wz-GaN:Zn,Sn with 8.33% Zn and 8.33% Sn as percentages of all cation sites, stress-free, one quasi-random Ga40Zn4Sn4N48 cell; r2SCAN (remark: the same calculation in r2SCAN+rVV10 missed its lab check); high-frequency dielectric constant perpendicular to the c axis: 5.72; high-frequency dielectric constant parallel to the c axis: 5.96